Formula  Symmetry  System  Method  Remark  Result
Os_Pt in free-standing monolayer 1T-PtSe2  -  -  r2SCAN+rVV10  a lower bound, as the guest's own compounds aren't counted; not checked against measurements  neutral defect formation energy under Pt-rich conditions, with μ_Os referenced to hcp Os 1.86 eV; neutral defect formation energy under Se-rich conditions, with μ_Os referenced to hcp Os 0.80 eV
P42/nmc-phase ZrO2 whose cation sites are 9.38% Pb and whose O sites are 4.69% vacant, the vacancies compensating the dopant  -  zero pressure, one Zr29Pb3O61 SQS  r2SCAN+rVV10  the tetragonal cell is distorted, and is tetragonal only on average  average Born effective charge of Pb 3.45 e; average Born effective charge of Zr 5.42 e; average Born effective charge of O -2.75 e
alpha-Al2O3  No. 167  Ga substitutional on Al (GaAl), charge state -1, total spin 1/2, approximate point group C3  PBEsol on HSE06 geometries  this charge is never the stable one  sum of Al atomic spin populations 0.07 electrons; sum of Ga atomic spin populations 0.38 electrons; sum of O atomic spin populations 0.56 electrons
gas-phase dissociative ionization e⁻ + ZnEt(OSiMe3) → Zn(OSiMe3) + C2H5⁺ + 2 e⁻  -  -  B2GP-PLYP-D3(BJ)//ωB97X-D3(BJ)  not checked against measurements  0 K thermochemical threshold energy 11.03 eV
beta-Si3N4 (0001) surface, 6.0 NH2/nm² + 6.0 NH/nm²  -  reaction N-H* + Ir(acac)3 → N-Ir(acac)2* + Hacac (first ligand exchange), A = 1.50 nm² per surface cell  HSE06-D3(BJ)//r2SCAN+rVV10  r2SCAN+rVV10 missed its lab check on barriers  activation energy from the adsorbed state 1.89 eV; ΔE‡_rev (referenced to an intermediate) 1.53 eV; E_a,overall incl. desorption (largest energy increase from any state to a later one) 1.90 eV
monoclinic HfO2(-111) hydroxylated to 2.3 bridged and 2.3 terminal OH groups/nm²  -  O atom (in C9H24HfN3O3; bonded to O and C, and to Hf of the surface) of the adsorbed product of the step O-Hf(NEtMe)3* + O3 → O-Hf(NEtMe)2(NMeCHMe-OOOH)* (earlier: Hf(NEtMe)4 binds at O-H and loses NEtMe as HNEtMe), adsorbed at a surface density of 0.76 × 10¹⁴ per cm²  PBEsol ΔSCF on r2SCAN+rVV10 geometries  its lab check passed, but had no case like this; the product may have lower forms; less sure, as electrons probably drifted into a level that the hole pulls down  O 1s XPS peak position on a binding-energy scale zeroed at the adsorbate-free surface's vacuum level and calibrated with one measured line 538.28 eV; XPS chemical shift of O 1s from the substrate component 2.93 eV
InGaZnO4 with an amorphous structure  -  Ga atom (bonded to 4 O; 3.36 Å from the defect) at interstitial H (charge -1; as H on metal; nearest metals Ga at 1.9 Å, In at 1.9 Å, Ga at 3.2 Å, Ga at 3.2 Å and Ga at 3.4 Å)  LAK on r2SCAN geometries  such values missed their lab check; a learned potential made the glass; usually not the lowest form at this charge; includes a lasting rearrangement of the glass  quadrupole interaction constant C_Q of the ⁷¹Ga nucleus 13.6 MHz
gas-phase oxidative addition NbCp(CO)3 + SiH4 → NbH(SiH3)Cp(CO)3  -  -  transition-state theory with Eckart tunneling on ωB97M-V//ωB97X-D3(BJ)  this method missed its lab check on rates; in ωB97M-V at 300 °C it's limited by collisions, so only an upper bound; overstated, as the saddle lies below the reactants; may be far slower at low pressure  log10 k_HPL at 100 °C (k in cm³/molecule/s) -9.4; log10 k_HPL at 200 °C (k in cm³/molecule/s) -9.3; log10 k_HPL at 300 °C (k in cm³/molecule/s) -9.3; log10 k_HPL at 400 °C (k in cm³/molecule/s) -9.3
Rh  No. 225  freestanding 0.76 nm thick membrane with (100) surface orientation, made, 4 atomic planes, ordered array of 6.9 Cl adatoms per nm² on the upper surface  RPBE on rescaled r2SCAN geometries  not checked against measurements  energy of adsorption per chlorine atom from 1/2 Cl2, negative when bound, neglecting zero-point vibrations -1.75 eV
appearance of I⁺ from gaseous ZrCl2I under electron impact (co-products: ZrCl2 + 2 e⁻)  -  -  CCSD(T)//ωB97X-D3(BJ)  not checked against measurements; includes a large, rough spin-orbit shift  0 K thermochemical threshold energy 14.02 eV
tetragonal SrTiO3  I4/mcm  Cu on Ti's site, charge -2, spin 1/2, about C1 symmetry, nucleus: O with 1 Ti at 1.80 Å, 1 Cu at 2.07 Å and 4 Sr at 2.60 to 2.87 Å, 2.07 Å from the atom with the most spin  PBEsol on HSE06 geometries  some of the distortion may be the host's own  a_iso(¹⁷O) -21.4 MHz; ¹⁷O anisotropic hfi parameter (A∥ − a)/2 -7.32 MHz; nuclear quadrupole coupling constant of ¹⁷O -0.92 MHz; N↑ − N↓ in the atom's Voronoi cell 0.042 electrons
CoAl  Pm-3m  free-standing 1.4 nm thick (110) film, 7 atomic layers, 300 K, current along [001]  r2SCAN on rescaled PBEsol geometries  not checked against measurements  width-normalized ballistic conductance 10.9 G₀/nm; ballistic conductance per unit cross-sectional area 0.607 ×10¹⁵ S/m²; ballistic conductance per unit area normalised by its bulk value 1.46; σ/σ_bulk (same constant τ) 1.07